formula; space group; system; theory; result
CaAg2GeO4; I222; -; SevenNet-0 (machine-learned potential); lowest optical phonon at the zone centre (negative if imaginary) 50.07 cm⁻¹
Ag₂Ta₅W; P4̄m2, no. 115; -; MACE-MPA-0 (machine-learned potential); lowest optical phonon at the zone centre (negative if imaginary) 49.60 cm⁻¹
CrNaTe₂; P3̄m1, no. 164; -; DFT-LDA; lowest optical phonon at the zone centre (negative if imaginary) 113.1 cm⁻¹
Al₄Fe; I4/m, no. 87; -; r²SCAN; lowest optical phonon at the zone centre (negative if imaginary) 172.8 cm⁻¹
GaTi₃N; Cmcm, no. 63; -; MACE-MPA-0 (machine-learned potential); lowest optical phonon at the zone centre (negative if imaginary) 123.4 cm⁻¹
AgTbLa₂; I4/mmm, no. 139; -; MACE-MPA-0 (machine-learned potential); lowest optical phonon at the zone centre (negative if imaginary) 44.40 cm⁻¹
Rb₂Se₅; C2/m, no. 12; -; PET-MAD-S 1.6 (machine-learned potential); lowest optical phonon at the zone centre (negative if imaginary) 44.38 cm⁻¹
In₃Ru₂Mn; P4/mmm, no. 123; -; PET-OMat-S (machine-learned potential); lowest optical phonon at the zone centre (negative if imaginary) 72.90 cm⁻¹
divanadium nitride; P4₂/mnm, no. 136; -; AM05; lowest optical phonon at the zone centre (negative if imaginary) -104.1 cm⁻¹
Ni₄Pt₃Co₂Mn₃; P2/m, no. 10; -; PET-OMat-S (machine-learned potential); lowest optical phonon at the zone centre (negative if imaginary) 53.16 cm⁻¹
ordered Mg₀.₂Hg₀.₂Zn₀.₆Te; Imm2, no. 44; -; PET-MAD-S 1.6 (machine-learned potential); lowest optical phonon at the zone centre (negative if imaginary) 27.95 cm⁻¹
C₂H₂N₆O₄; P2₁/c, no. 14; -; rVV10; lowest optical phonon at the zone centre (negative if imaginary) 36.93 cm⁻¹
TlAg₄Sc₅; P4/mmm, no. 123; -; PET-OMat-S (machine-learned potential); lowest optical phonon at the zone centre (negative if imaginary) 41.86 cm⁻¹
TiTa4Re5; P4/mmm; -; HSE; lowest optical phonon at the zone centre (negative if imaginary) 53.81 cm⁻¹
In₂LaO₄; Cmcm, no. 63; -; SevenNet-0 (machine-learned potential); lowest optical phonon at the zone centre (negative if imaginary) -239.2 cm⁻¹
ScGeTaO₆; P4₂nm, no. 102; -; GGA-PBEsol; "lowest optical phonon at the zone centre (negative if imaginary) 77.16 cm⁻¹; mean electronic relative permittivity 5.073; long-wavelength refractive index (mean over directions) 2.252; birefringence (extraordinary less ordinary index) 0.121"
MgCaPH; R3̄m, no. 166; -; r²SCAN; lowest optical phonon at the zone centre (negative if imaginary) 126.5 cm⁻¹
OsFe₂B₃; R32, no. 155; -; PET-OMat-S (machine-learned potential); lowest optical phonon at the zone centre (negative if imaginary) 220.9 cm⁻¹
SnCuAu₂; Fm3̄m, no. 225; pressurized to 4 GPa; r²SCAN; lowest optical phonon at the zone centre (negative if imaginary) 83.70 cm⁻¹
Bi₄As₂S₃; P3̄m1, no. 164; -; SevenNet-l3i5+D3(BJ) (machine-learned potential); lowest optical phonon at the zone centre (negative if imaginary) 30.39 cm⁻¹
Ti4Ga3Al; Pmm2; -; GGA-PBEsol; lowest optical phonon at the zone centre (negative if imaginary) 68.13 cm⁻¹
Sc₂CI₂; R3̄m, no. 166; initial space group C2/m; rev-vdW-DF2; lowest optical phonon at the zone centre (negative if imaginary) 60.17 cm⁻¹
Zn₂SiSe₄; I4̄2d, no. 122; -; SevenNet-0 (machine-learned potential); lowest optical phonon at the zone centre (negative if imaginary) 45.34 cm⁻¹
Al₇As₄Sb₃; R3, no. 146; -; GGA-PBEsol; "lowest optical phonon at the zone centre (negative if imaginary) 74.39 cm⁻¹; mean electronic relative permittivity 10.82; long-wavelength refractive index (mean over directions) 3.290"